First-principles data

A surface Zn atom (bonded to 3 O, and to N of the adsorbate; 1.2 Å below the adsorbate-free surface's top heavy atom) beside the adsorbed product of the step O-Ga(NMe2)2* + H2O → O-Ga(NMe2)(OH)* + HNMe2 (earlier: Ga(NMe2)3 monomer binds at O-H and loses NMe2 as HNMe2) on hydroxylated wurtzite ZnO(0001), with 5.6 bridging OH per nm² (coverage 0.92 per nm²) was studied in HSE06 ΔSCF on r²SCAN+rVV10 geometries (remark: its lab check passed, but had no case like this; the slab has an unscreened polarization field; the slab's own field lowers the top's lines by roughly 0.2 eV against the substrate's; its calibration, in a metal, may not carry over; the product may have lower forms), where its Zn 2p3/2 core-level binding energy (CLBE, from the surface's pre-adsorption vacuum level, aligned to one measured peak) equals 1024.34 eV.